Computed values

Task: estimate the r2SCAN-D4//ωB97X-D3(BJ) result for the gas-phase dissociative electron attachment e⁻ + CoCp(CO)(CNMe) → Co(CO)(CNMe) + Cp⁻ (CNMe: methyl isocyanide) (remark: not checked against measurements).
Answer: thermochemical threshold energy at 0 K 1.84 eV

Q: What does PBEsol on r2SCAN geometries give for a single interstitial Si atom in a-Ru₅₀Ti₅₀ (optimized from starting points in the largest free-volume pockets, avg. over sites) (remark: not checked against measurements; a learned potential made the glass; the glass settled further at some sites; some hops end in hardly any well)?
A: The solution energy at the easiest hop's saddle (against bulk Si) is -0.34 eV.

Q: What does DD-PBE0 on HSE06 geometries give for a Sc–C defect pair (Sc(Hf)–C(O)) in HfO₂ [Pca2₁] (charge 0, spin 1/2, on the O site with 3 Hf at a mean 2.10 Å, about C1 symmetry, nucleus: Hf with 7 O at 2.03 to 2.25 Å, 4.64 Å from the atom with the most spin) (remark: this charge is never the stable one; the electron may be partly the host's own; the isotropic part lacks core polarization)?
A: The isotropic ¹⁷⁷Hf hyperfine coupling a is 10.8 MHz and the axial ¹⁷⁷Hf hyperfine coupling b (A∥ = a + 2b) is 0.57 MHz.

Q: What does HSE06 ΔSCF on r2SCAN+rVV10 geometries give for an O atom (bonded to H and C; donating an H bond to O) of intact adsorbed acetic acid on a-Ta₂O₅ with OH coverage of 4.7 nm⁻² (0.79 nm⁻² coverage) (remark: its lab check passed, but had no case like this; one small patch, and a learned potential made the glass; the surface is metastable, as it has a lower form; at best metastable, as a reacted form is lower)?
A: The core-level O 1s binding energy (from the vacuum level of the adsorbate-free surface, calibrated to one measured line) is 538.70 eV and the core-level O 1s binding-energy shift (relative to the substrate's own line) is 3.39 eV.